Computed values

Task: estimate the optB88-vdW//rev-vdW-DF2 result for Al(C<sub>2</sub>H<sub>5</sub>)Br<sub>2</sub>/Al<sub>3</sub>Ta(110) (Al-terminated) (remark: the same calculation in rev-vdW-DF2 missed its lab check on binding energies).
Answer: harmonic Gibbs free energy of adsorption at 10 Pa and 200 °C -0.76 eV, harmonic Gibbs free energy of adsorption at 10 Pa and 300 °C -0.48 eV and harmonic Gibbs free energy of adsorption at 10 Pa and 400 °C -0.21 eV

Task: estimate the r2SCAN+rVV10 result for the point defect Ge<sub>Mo</sub> in 2H-moly disulfide.
Answer: Q<sub>Bader</sub>(Ge), q = -1 1.29 e and Q<sub>Bader</sub>(Ge), q = -2 1.31 e

Q: What does HSE06 + Boltzmann transport with a constant mean free path give for SrIrIn4 (space group Pmma) (r2SCAN structure, axes b < c < a) (remark: the same calculation in r2SCAN missed its lab check)?
A: The apparent charge-carrier density from the modulus of the mean Hall constant at 295 K is 0.818 ×10²² cm⁻³ and the carrier Hall mobility normalised to a mean free path of 1 nm at 295 K is 2.52 cm2/V·s.

Task: estimate the r2SCAN-D4/SMD//B3LYP-D4 result for the aqueous cleavage of the Si-O bond of Si(OH)3-OSiH3 (a cluster model of SiO2) by OH⁻ with N(CH3)4⁺ (3 further explicit waters, etchant at 1 mol/L, its parts already together, associative path) (remark: this method missed its lab check).
Answer: free energy of activation ΔG<sub>act</sub> (25 °C, max. rise from reactants or any prior minimum) 53.4 kJ/mol and lg(k/s⁻¹) per bond from Eyring theory at 25 °C and c(preassociated etchant) = 1 mol/L 3.4

Task: estimate the r2SCAN on r2SCAN+rVV10 geometries result for an N atom (bonded to 3 C, and to Mo of the surface) of intact adsorbed NEt3 on bare Mo(110) (coverage 0.89 per nm²).
Answer: ground-state q<sub>Bader</sub>(N) -1.08 e, Bader charge on N in the core-hole state, including the charge of the hole -1.11 e and gain in QTAIM electron population of the adsorbate due to the core hole (exaggerates the charge transfer) 0.40

Task: estimate the r2SCAN+rVV10 result for an Al atom (in C4H10Al; bonded to 2 C, and to Cl of the surface) of reacted AlEt3 (split into C4H10AlCl (with Cl from the slab, with no bond to the surface) and C2H5 (on Si)) on Si(100)-(2×1) with the dangling bond of every dimer atom saturated by one Cl (surface coverage 0.85 nm⁻²) (remark: other products may be lower).
Answer: min. Al-C bond distance 1.95 angstrom, longest Al–C bond length 1.96 angstrom, aluminum–chlorine bond distance to the surface 2.13 angstrom and vertical position with respect to the top non-H surface atom prior to adsorption 2.7 angstrom

Q: What does HSE06 on r2SCAN geometries give for 3C-SiC (F-43m) with P on 1.56% of the C sites (7.6×10²⁰ cm⁻³) (periodic array of neutral dopants, at the undoped r2SCAN lattice, no spin-orbit coupling) (remark: not checked against measurements)?
A: The doping-induced valence band edge shift (aligned at the host cores) is -0.007 eV, the band-unfolding weight of the VBM state is 99 %, the fraction of the valence band edge state on phosphorus is 2.2 %, the host-core-aligned shift of the conduction band minimum (CBM) with doping is -0.090 eV, the retained spectral weight at the conduction band minimum (CBM) is 99 % and the P character at the bottom of the conduction band is 1.7 %.

Task: estimate the harmonic transition-state theory on rev-vdW-DF2 result for the reaction Al(CH3)2Cl* → Al(CH3)2* + Cl* on Al-terminated γ-TiAl(110) precovered with 8.8 Cl per nm² (slab cell with a surface area of 1.37 nm²) (remark: this method missed its lab check on clean surfaces' barriers; the barrier may be far too high, as the path may not begin at the reactant's lowest pose; the surface itself rearranges; counts from the reactant's rearranged layer; the search may have missed a lower arrangement of the layer; may include a further rebuilding of the surface; the layer is metastable; getting through the layer probably has a higher barrier; may be too fast, as any rise to the separated fragments isn't counted).
Answer: base-10 logarithm of the reaction probability per incident gas molecule at 300 °C, if not blocked by the layer -14.1

Task: estimate the optB88-vdW//rev-vdW-DF2 result for incoming H atom adsorbed on Rh(111) with 4.0 Cl per nm² already on the surface (slab cell with a surface area of 1.01 nm²) (remark: the same calculation in rev-vdW-DF2 missed its lab check on clean surfaces).
Answer: formation energy relative to H<sub>2</sub>(g) -0.26 eV and adsorption energy penalty vs. the clean surface (positive = weaker binding) 0.20 eV

Q: What does PBE0-D3(BJ) give for gaseous ScCl3(SMe2)?
A: The permanent dipole moment is 5.45 D, the energy of the highest occupied molecular orbital is -8.61 eV, the computed HOMO–LUMO gap is 6.80 eV, the zero-point correction is 213.5 kJ/mol, the S°(298 K) is 462 J/(mol K) and the ω of the strongest IR band (harmonic) is 458 cm⁻¹.

Task: estimate the PBEsol with a finer k-mesh on r2SCAN+rVV10 geometries result for a short-circuited Ru(0001)/Hf<sub>0.5</sub>Zr<sub>0.5</sub>O<sub>2</sub>(111)/Ru(0001) capacitor with a polar Pca2_1 film (6 cation planes thick, ordered alloy, at +2% biaxial strain, hcp Ru strained to fit the film, abrupt single-domain model, polarization counted from cubic fluorite) (remark: the same calculation in r2SCAN+rVV10 missed its lab check; includes any change in the interface's bonding).
Answer: ferroelectric modulation of the electron barrier height (polarisation away from minus towards the electrode) -0.16 eV

Task: estimate the r²SCAN result for O bound to a monovacancy in zirconium (Zr) (space group P6<sub>3</sub>/mmc, #194) (O coordination: 5 Zr, incl. E<sub>f</sub>(vacancy), O source: H<sub>2</sub>O, H<sub>2</sub> released) (remark: not checked against measurements; a site further from the vacancy may bind it more).
Answer: dissolution energy neglecting zero-point vibrations -1.24 eV and heat of solution with zero-point correction -1.47 eV